Simulation summary

Q: What does PBEsol give for Ga$_{3}$Al$_{2}$P$_{5}$(100) surface (C2, no. 5) (film thickness 4.3 Å)?
A: The ionization potential is 5.04 eV.

Q: What does r2SCAN+rVV10 give for TiFeH (Pmma) (remark: doubtful: the cells may be in different spin or electronic states, so their differences needn't come from the stated change)?
A: The volume is 9.2 Å³ per atom.

Q: What does HSE06 give for the (110) surface of rock-salt SrS (Fm-3m) (4.2 Å film)?
A: The calculated band gap is 3.56 eV.
Experiment gives bulk SrS (Fm-3m) a band gap of 4.1 eV (298 K).

Task: estimate the SevenNet-0 (machine-learned potential) result for CsKOs$_{2}$F$_{12}$ (R$\bar{3}$m, no. 166).
Answer: energy of formation -2.12 eV per atom

Q: What does PBEsol give for Pt substituting for Rh in Ba2RuRhGe2 (P-4m2) (1 in 4)?
A: The density of states within about 0.4 eV of the Fermi level is 0.598 states/eV per atom.

Task: estimate the r²SCAN result for IrAgCs2Cl6(110) (Fm-3m, cubic) (10.7 Å thick film).
Answer: ionization potential 5.65 eV

Q: What does PBEsol give for the (101) surface of Nb5Mo4Fe (P4/mmm) (9.3 Å film)?
A: The mean distance to the nearest neighbour is 2.587 Å, the distance between the film's outermost nuclei is 8.392 Å and the shortest distance between two atoms is 2.298 Å.

Q: What does r²SCAN give for FrPbSb(010) surface (C2/m, no. 12) (film thickness 9.2 Å)?
A: The density of states within about 0.2 eV of the Fermi level is 0.231 states/eV per atom.

Q: What does HISS give for Au$_{5}$In$_{2}$Sb$_{2}$(11$\bar{2}$0) surface (P$\bar{3}$m1, no. 164) (film thickness 8.2 Å) (remark: doubtful: the cells may differ in a second way, such as a distortion that only some of them made, so their differences needn't come from the stated change)?
A: The work function is 4.40 eV.

Task: estimate the AM05 result for AuSi$_{7}$C$_{8}$ (Cm, no. 8) (closely spaced impurity pair) (remark: doubtful: it includes the strain energy of another functional's geometry).
Answer: interaction energy of the pair (negative for attraction) -1.588 eV

Task: estimate the r²SCAN result for the (100) surface of ScNbSi (P4/nmm) (9.6 Å film).
Answer: mean distance to the nearest neighbour 2.709 Å, distance between the film's outermost nuclei 7.662 Å and shortest distance between two atoms 2.648 Å

Q: What does PBEsol give for Pd6AgBi (P4/mmm)?
A: The elastic constant C33 is 196.8 GPa, the elastic constant C44 is 59.64 GPa, the Poisson's ratio (Hill average) is 0.397, the longitudinal speed of sound in a polycrystal is 4.167 km/s, the transverse speed of sound in a polycrystal is 1.726 km/s and the elastic Debye temperature is 231.3 K.